- Ti2Ru6B (Fm-3m): PBEsol formation energy -0.29 eV per atom
- NbCrPt₆ (P4/mmm), neutral O interstitial defect (Oᵢ), 32-atom cell, from the pure elements: HSE06 (remark: doubtful: it includes the strain energy of another functional's geometry) formation energy 2.03 eV
- TiCu3Zn4 (P4/mmm), neutral Zn vacancy, 32-atom cell, from the pure elements: HSE06 (remark: doubtful: it includes the strain energy of another functional's geometry) formation energy 1.31 eV
- Pt₈PdAl₂ (C2/m), (001) surface plane, 5.9 Å film: WC work function 4.88 eV
- SrSiO3 (Pm-3m), Rh substituting for Si, 1 in 8: AM05 computed widest gap near the Fermi level 1.526 eV, computed gap between filled and empty levels 0.000 eV
- Nb₃V₅ (Cmmm): HSE06 (remark: doubtful: it includes the strain energy of another functional's geometry) formation energy 0.01 eV per atom
- Hf₂AlB₆ (P6/mmm), (10-10) surface plane, 18.5 Å film: LDA (remark: doubtful: it includes the strain energy of another functional's geometry) surface energy 3.81 J/m²
- SnGe₄Si (P1), substitutional In on the Sn site (InSn) (next to 2 Ge and 2 Si), 1 in 4: rev-vdW-DF2 density of states within about 0.4 eV of the Fermi level 0.160 states/eV per atom